near-interface O dangling bond back-bonded to two Hf for amorphous HfO₂ on monolayer WSe₂, 1.5 Å into the amorphous HfO2 from interface 1, total charge 0, reaction: O-H + H′2 → O-H′ + HH′ by HISS (remark: one path at one site in one model; HSE06 and r2SCAN have different tops; not checked against measurements) => forward barrier 2.07 eV, reverse barrier 1.99 eV
reaction Ir(MeCp)(cod)* → Ir(cyclo[CCH2CH2CHCHCH2CH2CH])(MeCp)* + H* on Ir(111) precovered with 5.6 CO per nm², 1.61 nm² cell, cod: 1,5-cyclooctadiene by harmonic transition-state theory on RPBE//rev-vdW-DF2 (remark: may be too fast, as any rise to the separated fragments isn't counted; the reactant is unbound in this method, so this means little) => log10 of the forward rate constant in s⁻¹ (200 °C) -0.7, log10 of the forward rate constant in s⁻¹ (300 °C) 1.7, log10 of the forward rate constant in s⁻¹ (400 °C) 3.5
hexagonal Zr [P6₃/mmc], Cᵢ center, energetically preferred site, surrounded by 6 Zr, C chemical potential set by diamond by r2SCAN+rVV10 on rescaled r2SCAN geometries (remark: the same calculation in r2SCAN missed its lab check on heats of solution) => solution energy (without zero-point energy) -1.96 eV
gaseous Nb(NtBu), name: (tert-butylimido)niobium by G0W0@ωB97X-D3(BJ)//ωB97X-D3(BJ) (remark: not checked against measurements) => binding energy of occupied level 13 (counted from the highest, with levels of like energy grouped) 26.1 eV, binding energy of occupied level 14 (counted from the highest, with levels of like energy grouped) 37.5 eV
aniline adsorbed on hydroxylated α-Al2O3(0001), with 5.1 terminal OH and 5.1 bridging OH per nm², associative (non-dissociative) adsorption at 0.73 nm⁻² by RPBE-D3//r2SCAN+rVV10 (remark: not checked against measurements; at best metastable, as a reacted form is lower in r2SCAN+rVV10; a bond of the surface opens) => adsorption energy (negative if bound) -1.09 eV
wurtzite GaN, Co_Ga center, charge +1, spin 5/2, about C3v symmetry, nucleus: Co with 4 N at 1.90 to 1.91 Å, part of the defect and with the most spin by PBEsol on HSE06 geometries (remark: transition-metal guests' couplings missed their lab check; the orbital term is left out, and may be large) => isotropic ⁵⁹Co hyperfine coupling a -87.6 MHz, axial ⁵⁹Co hyperfine coupling b (A∥ = a + 2b) 0.79 MHz
[Cr(C₂H₇O₇P₂)(H₂O)₅]²⁺ complex in water, octahedral, quartet, ligand bound by 1 phosphoryl O, protonated at alcohol O and phosphoryl O ×3; ligand, in any protonation state: 1-hydroxyethane-1,1-diphosphonate by ωB97M-V/SMD//B3LYP-D4 with no outer waters => Wiberg bond order from Cr to the ligand's phosphoryl O 0.48, lowest Wiberg bond order from Cr to water 0.32, highest Wiberg bond order from Cr to water 0.39
reactant complex of the gas-phase abstraction Rh(cod)Cp + F → Rh(cyclo[CH2CH2CHCHCH2CHCHCH])Cp + HF, doublet; cod: 1,5-cyclooctadiene by r2SCAN-D4//ωB97X-D3(BJ) (remark: not checked against measurements) => enthalpy at 298 K relative to the separated reactants -218.6 kJ/mol
β-Ga2O3 [C2/m], Bi on Ga's site, on the Ga site with 6 O neighbours at a mean 2.00 Å, net spin 0 μB at charge +2 and 1 μB at charge +1 by r2SCAN + one-dimensional multiphonon theory with HSE06 coupling (remark: the host also self-traps holes; other routes probably dominate; the repulsion is overstated; such values missed their lab check badly, and real capture can be far faster) => direct multiphonon capture cross-section at 300 K (hole capture at charge +1) 1e-21 cm²
amorphous In-Ga-Zn oxide (In:Ga:Zn = 1:2:1), nearest metal to an H on metal at interstitial H (charge -1) by HSE06 ΔSCF on r2SCAN geometries (remark: not checked against measurements; a learned potential made the glass; without the cell's charged background, about 0.2 eV higher per unit of positive charge; most sites include a lasting rearrangement of the glass; most sites probably have a lower form) => core-level Zn 2p binding-energy shift (relative to its element's mean in the defect-free film, lowest of 12 sites where that is Zn) -0.52 eV, core-level Zn 2p binding-energy shift (relative to its element's mean in the defect-free film, highest of 12 sites where that is Zn) 0.44 eV, core-level Zn 2p binding-energy shift (relative to its element's mean in the defect-free film, mean over the 9 sites where it's bonded to 3 O and 1 H) -0.03 eV, core-level Zn 2p binding-energy shift (relative to its element's mean in the defect-free film, mean over the 3 sites where it's bonded to 4 O and 1 H) -0.15 eV
β-Si₃N₄, Mg_Si–C_Si center, ground-state structure at each charge state q by HSE06 (remark: not checked against measurements) => lowest principal value of the elastic dipole (positive if it expands the crystal) (charge -2, Fermi level at the valence band top) 0.8 eV, middle principal value of the elastic dipole (positive if it expands the crystal) (charge -2, Fermi level at the valence band top) 4.2 eV, highest principal value of the elastic dipole (positive if it expands the crystal) (charge -2, Fermi level at the valence band top) 19.8 eV
aqueous conversion of [Mn(C6H6O7)(H2O)3] (octahedral, sextet, ligand bound by 1 alcohol OH and 2 carboxyl O, protonated at carboxyl O and coordinated alcohol O) to [Mn(C6H6O7)(H2O)5] (octahedral, sextet, ligand bound by 1 carboxyl O, protonated at alcohol O and carboxyl O), balanced by liquid water; ligand, in any protonation state: citrate by ωB97M-V/SMD//B3LYP-D4 with 12 explicit outer waters and a learned potential's vibrations (remark: not checked against measurements; unsure by about 10 kJ/mol) => standard Gibbs energy change at 25 °C 15.0 kJ/mol
ferroelectric orthorhombic (Pca2_1) Hf₀.₅Zr₀.₅O₂(111) sandwiched between short-circuited Pt(111) electrodes, 6 cation planes thick, ordered alloy, fcc Pt strained to fit the film, abrupt single-domain model, polarization counted from cubic fluorite, with 1/2 O added for each outermost cation at its top interface by r2SCAN+rVV10 (remark: not checked against measurements; an electrode reconstructed; such voltages were far off in lab checks, mostly with the wrong sign) => built-in voltage (top electron barrier minus bottom, at zero displacement field) 0.82 V
BAs [F-43m], C on B's site at the coherent twin boundary on (111), a rotation twin, charge +1, relative to its site in the bulk on the polar fault's lower-energy side by PBEsol on rescaled r2SCAN geometries (VASP) (remark: not checked against measurements; uncertain by about 0.005 eV from the potential step across the fault) => site energy (1.1 Å from the fault's middle towards the anion face, in hexagonal stacking) 0.007 eV, site energy (1.7 Å from the fault's middle towards the cation face, in cubic stacking) 0.051 eV
rupture of the silicon–carbon bond of the low-k organosilicate model compound Si(OH)₃-CH₃ by HF in an aqueous medium, 1 further explicit water, etchant at 1 mol/L, an alternative to the lowest path found, dissociative path by LC-ωPBE-D3(BJ)/SMD//B3LYP-D4 (remark: this method missed its lab check; rough, as a constrained structure stands in for a saddle) => Gibbs energy barrier at 25 °C (largest rise from the reactants or any minimum reached first) 187.6 kJ/mol
CCHCHC(O)CCHCHC_ads on platinum (111) by rev-vdW-DF2 => net Bader charge on the adsorbate -0.52 e, work function change on adsorption (one adsorbate per 1.29 nm²) -0.42 eV, highest harmonic wavenumber of the adsorbate 3060 cm-1
cubic RuSi [Pm3̄m], vacancy-mediated lithium diffusion, occupying the Ru lattice site, associated with a missing Ru atom by PBEsol on r2SCAN geometries (remark: not checked against measurements; an upper bound; sensitive to the numerical settings; activation energies built on it missed their lab check) => migration barrier (in all three dimensions) 3.82 eV, top of the highest hop in which the guest moves (above the lowest guest-vacancy pair) 1.76 eV
Si4O5N2 on Si(001), Si atom (bonded to 3 O at 1.59 to 1.62 Å and 1 N at 1.70 Å; bonded to the added O; 1.1 Å into the amorphous Si4O5N2 from the interface) at interstitial O (charge 0; 0.5 Å into the Si from the interface) in a stack by r2SCAN ΔSCF on HSE06 geometries (remark: atoms' shifts narrowly missed their lab check; one small model of the interface; the frozen core made Si's shifts 12% too large in test molecules; includes this model's interface dipole) => core-level Si 2p binding-energy shift (relative to the mean line inside the Si without the defect) 2.85 eV
amorphous In-Ga-Zn oxide (In:Ga:Zn = 2:1:3), O atom (of a hydroxyl; neighbours Zn at 2.01 Å (which has 4 O), Zn at 2.05 Å (4 O), In at 2.42 Å (5 O); H at 0.997 Å; 1.0 Å from the defect) at an O vacancy holding two H (charge +2; as one H on metal and a hydroxyl; the missing O was bonded to 2 In and 2 Zn; nearest metals In at 2.1 Å, In at 2.2 Å, Zn at 2.6 Å, Zn at 3.1 Å and Zn at 3.2 Å) by LAK ΔSCF on r2SCAN geometries (remark: a learned potential made the glass; without the cell's charged background, about 0.2 eV higher per unit of positive charge) => core-level O 1s binding-energy shift (relative to its element's mean in the defect-free film) 1.81 eV
F-terminated m-HfO₂(1̄11) (18.3 F nm⁻²), top Hf atom (originally bonded to 6 F; already out on the surface, 6.3 Å from its lattice site) carrying 1 py (py = pyridine), on a reconstructed surface, cell area 1.31 nm² by r2SCAN+rVV10 (remark: the surface has many rebuilt forms, and lower ones may exist; the surface is metastable, as it has a lower form) => Bader charge of the Hf atom 2.83 e, total Bader charge of the ligands 0.19 e, outward displacement of the Hf atom -1.00 Å, length of the Hf atom's shortest bond to the surface 2.06 Å, number of the Hf atom's remaining bonds to the surface 4
a-InGaO (In:Ga = 1:2), O atom (bonded to 2 In and 1 Ga; 3.73 Å from the defect) at interstitial H (charge +1; as a hydroxyl; nearest metals Ga at 2.5 Å, In at 2.6 Å, Ga at 2.7 Å, Ga at 2.8 Å and In at 3.2 Å) by HSE06 on r2SCAN geometries (remark: such values missed their lab check; a learned potential made the glass) => quadrupole coupling C_Q of ¹⁷O 5.48 MHz
monoclinic ZrO₂, Si_Zr–Nb_Zr center, charge +1, C1 symmetry, local vibrational mode: the highest of 2, mainly a stretch of O-Si by r2SCAN => share of the mode's kinetic energy (on an O 1.64 Å from the defect's Si) 0.71, share of the mode's kinetic energy (on the defect's Si) 0.20, share of the mode's kinetic energy (on an O 1.71 Å from the defect's Si) 0.04
reaction Ni(acac)* + H* → Ni* + Hacac* on Al-terminated Ni2Al3(10-11), Hacac: acetylacetone (enol), acac: acetylacetonate by rev-vdW-DF2 (remark: this method missed its lab check; the barrier may be far too high, as the path may not begin at the reactant's lowest pose; only an estimate, as no saddle converged) => activation barrier from the separately adsorbed reactants 2.06 eV
hexagonal V₂AlC [P6₃/mmc], interstitial lithium (Liᵢ) diffusion by r2SCAN (remark: a structure wasn't relaxed in its final electronic state) => magnetic moment of Li (in the lowest state) 0 μB, relaxation volume (in the lowest state) 9.2 Å³, shortest Li-Al distance (in the lowest state) 2.09 Å, shortest Li-V distance (in the lowest state) 2.69 Å
zinc-blende AlP [F4̄3m], Hᵢ center, q = -1, n_def = 1 × 10²⁰ cm⁻³, no scattering by free carriers by HSE06 (partly with r2SCAN force constants) + T-matrix and Boltzmann transport (remark: the same calculation in r2SCAN missed its lab check on dopants that give free carriers; the defect's scattering is probably a little low; rough, as an atom is too loosely held to be harmonic) => lattice thermal conductivity at 200 K 61.6 W/(m K), lattice thermal conductivity at 400 K 36.2 W/(m K), lattice thermal conductivity at 600 K 25.9 W/(m K)
bixbyite In₂O₃ [Ia3̄], Ti_In–N_O center, In site (6 × O, 2.13–2.23 Å), q = +2 by r2SCAN (remark: such values missed their lab check) => initial-state O 1s binding-energy shift from the perfect crystal (one atom 3.7 Å from the defect's centre) 0.56 eV, initial-state O 1s binding-energy shift from the perfect crystal (one atom 3.8 Å from the defect's centre) 0.56 eV, initial-state O 1s binding-energy shift from the perfect crystal (one atom 3.9 Å from the defect's centre) 0.58 eV, initial-state O 1s binding-energy shift from the perfect crystal (one atom 4.4 Å from the defect's centre) 0.94 eV, initial-state O 1s binding-energy shift from the perfect crystal (one atom 4.6 Å from the defect's centre) 0.89 eV
O vacancy near the interface of SiO₂ deposited on the polar faces of GaN, 2.8 Å into the amorphous SiO2 from interface 2, the N face, (000-1), of GaN against SiO2, total charge 0, reaction: Si-Si + H2 → Si-H + H-Si by r2SCAN + transition-state theory with a kT/h prefactor (remark: one path at one site in one model; not checked against measurements) => log10 of the zero-point-corrected forward rate per second (at 125 °C) -1.7, log10 of the zero-point-corrected forward rate per second (at 400 °C) 4.5, log10 of the zero-point-corrected reverse rate per second (at 125 °C) -20.9, log10 of the zero-point-corrected reverse rate per second (at 400 °C) -6.9
a-InZnO (In:Zn = 1:3), metal atom (of those within 4 Å) whose 1s level changes most at an O vacancy (charge +2) by LAK ΔSCF on r2SCAN geometries (remark: not checked against measurements; a learned potential made the glass; without the cell's charged background, about 0.2 eV higher per unit of positive charge; some sites include a lasting rearrangement of the glass) => core-level Zn 2p binding-energy shift (relative to its element's mean in the defect-free film, mean over 31 sites where that is Zn) 0.49 eV, core-level Zn 2p binding-energy shift (relative to its element's mean in the defect-free film, lowest of 31 sites where that is Zn) -0.04 eV, core-level Zn 2p binding-energy shift (relative to its element's mean in the defect-free film, highest of 31 sites where that is Zn) 0.90 eV, core-level Zn 2p binding-energy shift (relative to its element's mean in the defect-free film, mean over the 18 sites where it's bonded to 3 O) 0.63 eV, core-level Zn 2p binding-energy shift (relative to its element's mean in the defect-free film, mean over the 13 sites where it's bonded to 4 O) 0.30 eV
the aqueous cleavage of the Si-O bond of Si(OH)2F-OH by OH⁻, 3 further explicit waters, etchant at 1 mol/L, associative path by ωB97M-V/SMD//B3LYP-D4 (remark: this method missed its lab check; the change with temperature is unreliable) => Gibbs energy barrier at 80 °C (largest rise from the reactants or any minimum reached first) 51.3 kJ/mol, log10 of the Eyring rate per bond in s⁻¹ (80 °C, 1 mol/L of etchant) 5.3
the reaction ScI3(g) + 5/2 SiH3Cl(g) → ScSi(s) + 3/2 SiI2(g) + 5/2 H2(g) + 5/2 HCl(g) by r2SCAN+rVV10//rev-vdW-DF2 (remark: this method missed its lab check, putting depositions too far uphill) => electronic reaction energy 4.59 eV, reaction free energy with each gas at 1 bar (200 °C) 2.81 eV, reaction free energy with each gas at 1 bar (300 °C) 2.47 eV, reaction free energy with each gas at 1 bar (400 °C) 2.13 eV
orthorhombic HfO₂ [Pca2₁], Si_Hf–Si_Hf center, charge -2, C1 symmetry, local vibrational mode: the 5th highest of 7 by r2SCAN (remark: may lie within the host's longitudinal optical band) => share of the mode's kinetic energy (on a nearby O) 0.32, share of the mode's kinetic energy (on an O 1.69 Å from the defect's Si) 0.12, share of the mode's kinetic energy (on an O 1.67 Å from the defect's Si) 0.08, share of the mode's kinetic energy (on the defect's Si with the longer distance to its nearest O) 0.07, share of the mode's kinetic energy (on the defect's Si with the shorter distance to its nearest O) 0.06, share of the mode's kinetic energy (on an O 1.68 Å from the defect's Si) 0.05
NbC [Fm-3m], B trapped at a vacancy of Nb, B next to 3 C by r2SCAN => shortest B-C distance 1.62 Å, distance of B from the nearest ideal Nb site (a vacated one) 1.06 Å